Simulation summary

With r2SCAN+rVV10, we obtain for the (102) surface of Cu<sub>2</sub>C<sub>3</sub>N<sub>3</sub>H<sub>5</sub>I<sub>2</sub> (P-1) (top layer H, then CN, from the bulk band edges) an EA of 2.73 eV.
Calculations on the (110) surface of Ge<sub>3</sub>Mg<sub>2</sub>O<sub>8</sub> (C2/m) (top layer O, then O and Mg, from the bulk band edges) with HSE06 yield an EA of 3.51 eV.
Calculations on the (011) surface of Na<sub>2</sub>O<sub>4</sub>Pd<sub>3</sub> (Immm) (top layer half a layer of Pd, then O, from the bulk band edges) with HSE06 yield an EA of 2.63 eV.
Calculations on the (011) surface of BaCrP2O7 (P-1) (ending in O over O and Ba, from the bulk band edges) with HSE06 yield an EA of 0.68 eV.
With r2SCAN+U, we obtain for the (011) surface of Co<sub>2</sub>F<sub>8</sub>MgSr (P2/m) (top layer half a layer of MgF<sub>2</sub>, then F, from the bulk band edges) an EA of 2.77 eV.
Calculations on the (10-10) surface of CCdFO<sub>3</sub>Rb (P-6m2) (top layer CdF, then O, from the bulk band edges) with r²SCAN yield an EA of 4.11 eV.
Calculations on the (010) surface of BaBi<sub>6</sub>O<sub>20</sub>P<sub>4</sub> (P-1) (top layer half a layer of O, then half a layer of O, P, half a layer of O and O, from the bulk band edges) with r²SCAN yield an EA of 4.74 eV.
Calculations on the (110) surface of GaLiO<sub>4</sub>Si (Pna2<sub>1</sub>) (top layer Li, then O and LiO, from the bulk band edges) with r²SCAN yield an EA of 2.79 eV.
With r²SCAN, we obtain for the (10-11) surface of HoOF (R-3m) (ending in F over Ho, from the bulk band edges) (remark: 4f levels left out) an EA of 1.91 eV.
Calculations on the (311) surface of half-Heusler CoSnTa (top layer Sn, then Ta, from the bulk band edges) with HSE06 yield an EA of 3.58 eV.
Calculations on the (01-12) surface of Sr3MgPtO6 (R-3c) (ending in O over Sr, from the bulk band edges) with r²SCAN yield an EA of 1.56 eV.
With HSE06, we obtain for the (110) tetragonal VErO₄ surface (I4₁/amd) (terminated by 2 O over ErV, from the bulk band edges) (remark: 4f levels left out) an EA of 4.52 eV.
Calculations on the (10-14) surface of CdHgTe<sub>2</sub> (R3m) (top layer half a layer of HgCd, then 2 Te, from the bulk band edges) with r2SCAN+rVV10 yield an EA of 4.91 eV.
Calculations on the (10-10) surface of FeAl2F9 (P-3m1) (ending in half a plane of F over AlF, 2 F and FeF, from the bulk band edges) with HSE06 yield an EA of 6.82 eV.
Calculations on the (001) surface of AsBiMnO<sub>5</sub> (P-1) (top layer O, then As, from the bulk band edges) with HSE06 yield an EA of 3.75 eV.
Calculations on the (110) surface of In<sub>2</sub>S<sub>4</sub>Te (I4/m) (top layer half a layer of Te, then S, from the bulk band edges) with r2SCAN+rVV10 yield an EA of 3.87 eV.